Calculated properties

PBEsol gives a neutral Si-on-Ge antisite in TaWGe$_2$Si$_2$ [No. 123] (24-site supercell) a density of electronic states g(E) within roughly 0.4 eV on either side of the Fermi level of 0.247 states/eV per atom.
HSE06 gives a (110) slab of MgNb$_2$Ir$_3$ intermetallic [No. 123] (film 6.2 angstroms in thickness) a calculated bandgap of 0.0 eV.
HSE06 gives ScPd$_2$AgGa$_2$ intermetallic [No. 164] a density of electronic states g(E) within roughly 0.4 eV on either side of the Fermi level of 0.343 states/eV per atom.
PET-OMat-S (machine-learned potential) gives a (10$\bar{1}$0) slab of NiCu intermetallic [No. 194] (film 8.6 angstroms in thickness) a surface formation energy of 1.8 J m⁻².
r²SCAN+D3(BJ) predicts that AlScSe₃ [Cmc2₁, no. 36] has a density of 4.372 g/cm^3, a mean nearest-neighbor separation of 2.512 Å, a lattice parameter a of 3.688 Å, a lattice parameter b of 18.98 Å, a c-axis lattice parameter of 6.705 Å and an average distance between Al and its 3 nearest neighbours of 2.422 Å.
PBEsol gives Cd substituting for Sn (site 2 of 3) in ZrMn6Sn6 [P6/mmm] (1 in 18) a lattice parameter a of 5.310 Å, a c-axis lattice parameter of 8.855 Å, a mean dopant–neighbour distance over the 6 closest atoms of 2.748 Å and a change in average atomic volume of -0.102 %.
SevenNet-l3i5 (machine-learned potential) predicts that Ti$_4$SiC$_2$As [No. 187] has a B$_0$ of 139 GPa.
r2SCAN gives a (11$\bar{2}$0) slab of magnesium yttrium arsenide (Mg$_2$YAs$_2$) [No. 164] (film 10.7 angstroms in thickness) a density of electronic states g(E) within roughly 0.2 eV on either side of the Fermi level of 0.448 states/eV per atom.